Simulation summary

r2SCAN predicts that tantalum rhodium germanide (Ta2Rh5Ge) (Pbam, orthorhombic) has a D(EF) with spin-orbit interaction of 0.65 per eV per atom.

r2SCAN predicts that Ti11Rh9Pt4 (Cmmm) has a resistivity–mean free path product along the worst axis of 49.0 ×10⁻¹⁶ Ω m² and a current spin polarisation P of -5 %.

r2SCAN predicts that the W-Ni-Rh-Pt compound WNiRhPt3 (Cmcm, orthorhombic) has an orbital-resolved DOS at EF for W 5d (eV⁻¹ per W atom) of 0.65, an orbital-resolved DOS at EF for Ni 3d (eV⁻¹ per Ni atom) of 1.15, an orbital-resolved DOS at EF for Rh 4d (eV⁻¹ per Rh atom) of 0.70 and an orbital-resolved DOS at EF for Pt 5d (eV⁻¹ per Pt atom) of 0.49.

r2SCAN predicts that the 193Ir Mössbauer spectrum of VNiIr (Cm) has an average isomer shift relative to Ir metal of 1.35 mm/s.

r2SCAN predicts that SrLaAgSi3 (Fmmm) has an imaginary part of the dielectric constant due to interband transitions at 3 eV of 15 and an imaginary part of the dielectric constant due to interband transitions at 5 eV of 7.9.

r2SCAN predicts that YAg6O8Cl (Fm-3m, cubic) has an orbital-resolved DOS at EF for Ag 4d (eV⁻¹ per Ag atom) of 0.66, an orbital-resolved DOS at EF for Y 4d (eV⁻¹ per Y atom) of 0.13, an orbital-resolved DOS at EF for Cl 3p (eV⁻¹ per Cl atom) of 0.15 and an orbital-resolved DOS at EF for O 2p (eV⁻¹ per O atom) of 0.58.

r2SCAN+U predicts that silver nickel fluoride (AgNiF6) (P2_1/c, monoclinic) has a principal component of the electric field gradient at the silver site of -8.65 ×10²¹ V/m², an EFG asymmetry (Ag) of 0.08, a principal component of the electric field gradient at the nickel site of -11.4 ×10²¹ V/m², an EFG asymmetry (Ni) of 0.08, a modulus of the nickel nuclear quadrupole coupling e²Qq/h of 44.5 MHz and a highest Ni NQR frequency of 22.3 MHz.

r2SCAN+U+rVV10 gives barium manganese iodide (Ba2MnI6) (P2_1/c, monoclinic) an E_hull of 3 meV/atom, a density ρ of 5.04 g/cm³ and a formation enthalpy with spin-orbit coupling of -1.659 eV atom⁻¹.

r2SCAN predicts that Sc4Pt3Sn (R-3m) has an unscreened free-carrier plasma energy ħω_p of 4.01 eV, a smallest principal Drude plasma energy ħω_p of 3.36 eV, a lowest plasmon energy ħω_pl of 12.92 eV, a −ε1/ε2 at 633 nm of 0.25, a solar-weighted absorptance of an optically thick sample of 42 % and a T_vis of a 10 nm film of 42 %.

r2SCAN predicts that SrNbF6 (R-3m) has a Nb atomic magnetic moment μ(Nb) of 0.49 Bohr magnetons.

r2SCAN gives the Nb-Ir compound NbIr (P2_1/m, monoclinic) an imaginary part of the dielectric constant due to interband transitions at 0.5 eV of 42, an imaginary part of the dielectric constant due to interband transitions at 0.75 eV of 38, an imaginary part of the dielectric constant due to interband transitions at 1 eV of 31, an imaginary part of the dielectric constant due to interband transitions at 1.25 eV of 31, an imaginary part of the dielectric constant due to interband transitions at 1.5 eV of 28 and an imaginary part of the dielectric constant due to interband transitions at 2 eV of 24.

HSE06 gives sodium gold carbide (NaAuC2) (P4/mmm, tetragonal) a theoretical smallest direct gap of 2.07 eV, a theoretical E_gap with SO coupling of 1.70 eV and a theoretical minimum vertical band gap in the presence of SOC of 1.96 eV.

r2SCAN gives BaV2SiO8 (C2/m) a me*[010] of 1.9 m_0, an electron mass in a direction 4° away from the perpendicular to the b–c plane of 3.4 m_0 and a conduction-band effective mass at 4° from the c axis of 6.8 m_0.

r2SCAN gives the Ca-Mg-Cu compound Ca3Mg7Cu2 (R-3m, rhombohedral) a cell volume per atom of 25 Å³ per atom.

r2SCAN gives Mn4Fe3Ga2 (P-1) an orbital-resolved DOS at EF for Mn 3d (eV⁻¹ per Mn atom) of 0.42, an orbital-resolved DOS at EF for Fe 3d (eV⁻¹ per Fe atom) of 0.57, an orbital-resolved DOS at EF for Ga 4s (eV⁻¹ per Ga atom) of 0.035 and an orbital-resolved DOS at EF for Ga 4p (eV⁻¹ per Ga atom) of 0.29.

r2SCAN predicts that trigonal PuGa3 has an orbital-resolved DOS at EF for Pu 6d (eV⁻¹ per Pu atom) of 0.29, an orbital-resolved DOS at EF for Pu 5f (eV⁻¹ per Pu atom) of 1.44, an orbital-resolved DOS at EF for Ga 4s (eV⁻¹ per Ga atom) of 0.021 and an orbital-resolved DOS at EF for Ga 4p (eV⁻¹ per Ga atom) of 0.16.

r2SCAN predicts that Sc5As2Te2 (Cmce, orthorhombic) has a shortest Sc–As distance of 2.72 angstrom and a shortest Sc–Te distance of 2.89 angstrom.

r2SCAN predicts that nickel tin telluride (NiSnTe) (Pmn2_1, orthorhombic) has a principal component of the electric field gradient at the tellurium site of 6.03 ×10²¹ V/m² and an EFG asymmetry (Te) of 0.70.

r2SCAN predicts that calcium yttrium palladium boride (CaYPd8B2) (P6/mmm, hexagonal) has an electronic DOS at the Fermi energy of 0.25 per eV per atom.

r2SCAN+U gives NiVF6 (P-1) a 45 component of the elastic stiffness tensor in Voigt notation of -0.6 GPa, a 46 component of the elastic stiffness tensor in Voigt notation of -6.1 GPa and a 56 component of the elastic stiffness tensor in Voigt notation of 24.3 GPa.

r2SCAN+rVV10 gives C10H6CrO5 (P-1, triclinic) a 44 component of the elastic stiffness tensor in Voigt notation of 7.1 GPa, a 55 component of the elastic stiffness tensor in Voigt notation of 7.3 GPa, a 66 component of the elastic stiffness tensor in Voigt notation of 5.4 GPa, a 14 component of the elastic stiffness tensor in Voigt notation of 2.9 GPa, a 15 component of the elastic stiffness tensor in Voigt notation of -4.3 GPa and a 16 component of the elastic stiffness tensor in Voigt notation of -3.3 GPa.

r2SCAN+U predicts that TlNiP3O9 (R3) has a hole effective mass mh* in the (001) plane of 6.6 m_0 and a hole effective mass along [001] of 6.8 m_0.

r2SCAN+rVV10 gives SeOF (P1, triclinic) an average electron effective mass of 1.60 m_0.

r2SCAN+rVV10 predicts that Na3Br2Cl (Immm) has a 11 component of the elastic stiffness tensor in Voigt notation of 45.8 GPa, a 12 component of the elastic stiffness tensor in Voigt notation of 10.3 GPa, a 13 component of the elastic stiffness tensor in Voigt notation of 21.4 GPa, a 22 component of the elastic stiffness tensor in Voigt notation of 56.0 GPa, a 23 component of the elastic stiffness tensor in Voigt notation of 10.3 GPa and a 33 component of the elastic stiffness tensor in Voigt notation of 45.3 GPa.